Calculated properties

DFT-PBEsol gives rutile-structured TiO2 with Ti-site co-substitution of 3 Sb and 1 Li per 16-f.u. supercell (minimum-energy configuration among those examined, no residual stress, sp. gr. C2, rutile parent-cell axes (a ≤ b)) (remark: not checked against measurements; the rutile cell can't hold a distortion that may lower it; its symmetry isn't settled) an a of 4.623 angstrom, a cell parameter along the b axis of 4.626 angstrom, a c of 2.983 angstrom, a volume per formula unit of 31.89 Å³ and a maximum deviation of the cell angles from 90° of 0.4 deg.
r2SCAN on HSE06 geometries predicts that Be(Al)–Ca(Al) in wurtzite AlN in P6_3mc (charge state -1, total spin 1/2, approximate point group C1) has a summed spin population Σρ(Al) of 0.01 electrons, a summed spin population Σρ(Be) of -0.01 electrons, a summed spin population Σρ(Ca) of 0.05 electrons and a summed spin population Σρ(N) of 0.95 electrons.
rev-vdW-DF2//r2SCAN+rVV10 predicts that the reaction SiH3(NiPr2) → SiH3* + NiPr2* (dissociative adsorption) on clean W(110) (1.13 nm² surface cell) (remark: r2SCAN+rVV10 missed its lab check on barriers) has an activation barrier relative to the adsorbed state of 0.52 eV, an apparent barrier referenced to separated reactants of -2.61 eV and a barrier for the reverse reaction of 0.23 eV.
r2SCAN with half a core hole gives an O atom (neighbours Ga at 1.85 Å (which has 4 O), Zn at 1.97 Å (4 O), Ga at 2.09 Å (5 O), In at 2.21 Å (5 O)) in amorphous multicomponent oxide with In, Ga and Zn cations in a mole ratio of 1:4:1 (quenched sample no. 5, free of defects, convolved with a 1 eV broadening function, energies calibrated on the observed peak of ZnO) (remark: such values missed their lab check; a learned potential made the glass) an O K-edge absorption onset at a cross section of 0.25 Mb of 532.68 eV, an O K-edge XAS centroid (528–548 eV) of 539.14 eV, an O K-edge XANES peak energy (peak 1 of 2) of 535.2 eV and an absorption peak position E_peak at the O K edge (peak 2 of 2) of 540.1 eV.